First-principles data

When UFe₄C₄ (I4/m) is calculated with BEEF-vdW, the magnetic moment is 0.5 μB/atom.